DFT results

Calculations on the (110) surface of tetragonal SnSSe [I4₁md] (7.9 Å film) with DFT-PBEsol yield a surface energy σ of 0.3 J m⁻².

With HSE06@PBE, we obtain for the (010) surface of orthorhombic ZnCd₂Te₃ [Imm2] (6.7 Å film) a calculated lowest direct bandgap of 2.283 eV.

Calculations on an O-for-F substitution (site 1 of 3) in orthorhombic Ag₂Na₃F₅ [Immm] (10% O) with PBE0@PBE yield a calculated E_gap (HOMO-LUMO) of 1.769 eV, a net spin magnetisation per cell of 0.998 Bohr magnetons and a largest on-site spin moment of 0.213 Bohr magnetons.

With revPBE, we obtain for trigonal Si₂CGe [P3m1] a D(E) averaged from about 0.4 eV below to about 0.4 eV above EF of 0.189 states/eV per atom.